Simulation summary

We ran HSE06+D3 on C4H3OsO4P (#9) and found that its average nearest-neighbor distance at the 4-coordinate Os site is 1.924 Å.